amorphous InGaZnO4 surface with OH at an areal density of 6.9 nm⁻², W atom (in F4W; bonded to 4 F, and to 2 O of the surface) of the adsorbed product of the step O-H* + O-WF5* → (O)2WF4* + HF (earlier: WF6 binds at O-H and loses F as HF), surface coverage 0.86 nm⁻² by HSE06 ΔSCF on r²SCAN+rVV10 geometries (remark: not checked against measurements; one small patch, and a learned potential made the glass; the surface is metastable, as it has a lower form; the product may have lower forms; less sure, as electrons probably drifted into a level that the hole pulls down; less sure for a transition metal in a compound) => XPS chemical shift of W 4f7/2 vs. W bonded to 6 F in WF6(g) -4.17 eV
Mo(110) surface with a 1/2 ML (2×1) oxygen overlayer in threefold sites, W atom (in Cl4W; bonded to 4 Cl, and to 2 O of the surface) of reacted WCl5 (split into Cl4W (on Mo and O) and Cl (on Mo)), surface coverage 0.89 nm⁻² by RPBE ΔSCF on r²SCAN+rVV10 geometries (remark: not checked against measurements; other products may be lower; about the mean of a spin-split line; less sure for a transition metal in a compound) => XPS chemical shift of W 4f7/2 vs. W bonded to 6 F in WF6(g) (adsorbate-free surface work function added) -7.52 eV